compound, case, theory, remark, "ΔΔE_TS (covered − clean, each vs. gas phase) [eV]"
reaction MoCp(CO)2(NO)* → Mo(CO)2(NO)* + (Cp)* on Mo(321) precovered with 1.8 (Cp) per nm², surface cell area 1.67 nm², r²SCAN+rVV10//rev-vdW-DF2, "the same calculation in rev-vdW-DF2 missed its lab check on clean surfaces' barriers; the barrier may be far too high, as the path may not begin at the reactant's lowest pose; the clean surface's value is doubtful", 0.88
reaction Ru(EtCp)(dmpd)* → Ru(EtCp)* + dmpd* on Ru(0001) precovered with 1.3 (EtCp) per nm², "1.59 nm² cell, dmpd: 2,4-dimethylpentadienyl", r²SCAN+rVV10//rev-vdW-DF2, "the same calculation in rev-vdW-DF2 missed its lab check on clean surfaces' barriers; only an estimate, as no saddle converged; the clean surface's value is doubtful; it binds differently on the clean surface", 1.89